{"formula": "single Mo atom adsorbed on the Al(111) surface at a biaxial tensile strain of 1.5%", "xc": "r2SCAN+rVV10", "remark": "not checked against measurements; a lower route may have been missed; functionals disagree on its spin", "adatom–surface atom exchange barrier, Eex [eV]": 0.235}
{"formula": "amorphous Si3N4 surface terminated with 4.3 NH2 and 4.3 NH per nm²", "case": "etch step (*N)2(*NH)SiF + HF(g) → (*N)(*NH)SiF2 + *NH (HF breaking the Si-N back bond (to *N), with a neighbouring group of the surface as the proton's relay), at the silicon atom that originally has one 1.61 Å Si-F bond and 1.70, 1.78 and 1.82 Å Si-N bonds, losing the 1.82 Å bond, 1.16 nm² per cell", "xc": "r2SCAN+rVV10", "remark": "one patch of a glass that a learned potential made; one site of one small amorphous model; the surface is metastable, as it has a lower form", "pre-reaction highest occupied energy level of the slab with respect to vacuum [eV]": -4.74, "slab conduction band minimum (CBM) including surface states, relative to vacuum, before reaction [eV]": -0.89}
{"formula": "amorphous SiOCN with 11% H (modelled as Si40O40N18C10H14)", "case": "reaction Si-N + H2S → Si-SH + H-N of one molecule with one Si-N bond, at one 1.74 Å bond picked as typical, with the attacked Si bonded to 2 O and 2 N, and the leaving N to 3 Si at angles of 107° and 124° to the bond", "xc": "PBE0-D3(BJ) on r2SCAN+rVV10 geometries", "remark": "the glass is a bond-switching model", "calculated band gap Eg at Γ of the pristine host (no molecule present) [eV]": 6.04, "calculated zone-center band gap of the supercell with the intact molecule next to the reaction site [eV]": 6.04, "calculated Eg(Γ) at the transition state [eV]": 5.22, "calculated Eg(Γ) of the product cell [eV]": 5.58}
{"formula": "hydroxylated anatase TiO2 (001) facet with 4.7 singly coordinated OH groups per nm²", "case": "C atom (in C4H11O3Ti; bonded to 3 H and C; one of 2 alike) of the adsorbed product of the step O-Ti(OEt)3* + H2O → O-Ti(OH)(OEt)2* + EtOH (earlier: Ti(OEt)4 monomer binds at O-H and loses OEt as EtOH), adsorption density 0.78 nm⁻²", "xc": "PBEsol ΔSCF on r2SCAN+rVV10 geometries", "remark": "its lab check passed, but had no case like this; the real surface's full reconstruction is left out; the product may have lower forms", "C 1s core ionization energy (relative to the vacuum level of the surface with no adsorbate, calibrated using one experimental peak) [eV]": 289.93}